First-principles data

Hg2Sb2O7 (Fd-3m), at 300 K by r²SCAN -> cutoff frequency for 50% of the phonon heat transport 45 1/cm, cutoff frequency for 90% of the phonon heat transport 188 1/cm
TaMoC (P4/nmm) by r²SCAN -> ωp 6.0 eV, Fermi velocity vF (rms) 0.54 ×10⁶ m/s, logarithmic moment ωln of the Eliashberg function 19 meV, α²F(ω)/ω-weighted RMS phonon energy 32 meV, λ⟨(ħω)²⟩ 1200 meV², λ-weighted median phonon energy 16 meV
CdCN₂ (R3̄m) by r²SCAN -> Cd RMS displacement per axis at 0 K 0.040 Å, C RMS displacement per axis at 0 K 0.058 Å, N RMS displacement per axis at 0 K 0.064 Å
K₆CuSi₂O₈ (P1̄), at a temperature of 300 K by r²SCAN -> phonon thermal conductivity along the a axis 1.1 W/mK, lattice thermal conductivity along the b axis 1.2 W/mK, lattice part of the thermal conductivity along c 1.4 W/mK
ordered Sr₀.₂₅Ca₀.₇₅Se (Cmmm), at a temperature of 300 K by r2SCAN+rVV10 -> a-axis lattice thermal conductivity of a single 100 nm grain 5.8 W/mK, lattice thermal conductivity κL of an individual 100 nm crystallite along the b axis 5.1 W/mK, intragrain lattice thermal conductivity along c for a grain size of 100 nm 6.2 W/mK
α-AgSbS2 (C2/c) by r²SCAN -> mean on-site force constant Φii of Ag 57 N/m, mean on-site force constant Φii of Sb 138 N/m, mean on-site force constant Φii of S 109 N/m
PbSeO3 (P21/m), electrons by r2SCAN + spin-orbit coupling -> thermopower S with 1e+18 carriers/cm³ at 900 K -630 μV/K, thermopower S with 1e+19 carriers/cm³ at 900 K -433 μV/K, thermopower S with 1e+20 carriers/cm³ at 900 K -246 μV/K, thermopower S with 1e+21 carriers/cm³ at 900 K -121 μV/K
Dy₃CuSiSe₇ (P6₃) by r²SCAN -> frequency of the strongest IR mode 167 1/cm, maximum IR mode intensity 719 km/mol, summed IR intensity ΣI_IR 2951 km/mol, highest polar longitudinal optical phonon frequency 450 1/cm
Mg9Si5 (P63/m) by r²SCAN -> dω/dP of the highest-frequency phonon 7.9 cm-1/GPa, Grüneisen parameter of the highest-frequency mode 1.42, lowest Grüneisen parameter among modes from 50 cm-1 upward -0.2, modulus of volume elasticity 62 GPa
Cu₂FeSnS₄ (I4̄2m) by r²SCAN -> maximum phonon wavenumber 350 1/cm, highest LO phonon frequency at Γ 340 1/cm, average phonon frequency 199 1/cm, Debye temperature θD from the average phonon frequency 382 K, largest phonon DOS gap 73 1/cm, phonon zero-point energy EZP 37.0 meV per atom
Zn₄P₆ON₁₂ (I4̄3m), electron carriers by r2SCAN + spin-orbit coupling -> maximum power factor per unit relaxation time (PF/τ) at room temperature 9.6 ×10¹⁰ W/(m K² s), maximum power factor per unit relaxation time (PF/τ) at 600 K 16 ×10¹⁰ W/(m K² s), maximum power factor per unit relaxation time (PF/τ) at 900 K 17 ×10¹⁰ W/(m K² s)
Zn₃V₂O₈ (Cmce), at a temperature of 300 K by r²SCAN -> cubic force at classical thermal amplitudes (% of harmonic) 15, Γ_4ph as a percentage of Γ_total for heat-carrying phonons 9, 100 × κC/(κP + κC) 17
CdAs2 (I4122) by r2SCAN+rVV10 and r2SCAN (remark: signs depend on the cell's orientation) -> piezoelectric strain coefficient d14 -5.8 pC/N
Mg3FeAl9Si5 (P-62m) by r²SCAN -> TCR at room temperature 0.39 % per K, ρ(77 K) 6.3 micro-ohm cm, 8 nm wire resistivity at room temperature along the best of three axes 79 micro-ohm cm, electronic mean free path λ at room temperature weighted by contribution to the current 6.6 nm, τ_Drude (300 K) 10 fs, electronic heat conductivity λe at room temperature by the Wiedemann–Franz–Lorenz law 15 W/mK
zircon-type SmAsO₄ by r²SCAN (remark: 4f levels left out) -> E_hull 0.0 meV per atom, calculated density 5.79 g/cm3
Ti₃V₂O₉ (C2/c) by r2SCAN+U -> Ti RMS displacement per axis at 0 K 0.040 Å, V RMS displacement per axis at 0 K 0.038 Å, O RMS displacement per axis at 0 K 0.053 Å